Simulation summary

With PBEsol+U, we obtain for P incorporated on the Zn sublattice in zinc aluminate spinel (Fd-3m) (1 in 8) a net spin moment of the cell of 0.999 μB and a largest spin moment on one atom of 0.359 μB.
Calculations on the neutral In vacancy in hexagonal Ca3In2Mg3 (P-62m) (24-atom cell) with DFT (r2SCAN) yield a density of states within about 0.4 eV of the Fermi level of 0.661 states/eV per atom.
With DFT (PBEsol), we obtain for tetragonal In4Rh5Zr(110) surface (P4/mmm) (6.9 Å film) a work function of 4.67 eV.
With DFT (r2SCAN), we obtain for orthorhombic Al2B2Fe3 (Cmmm) a lowest optical phonon at the zone centre (negative if imaginary) of 154.0 cm⁻¹.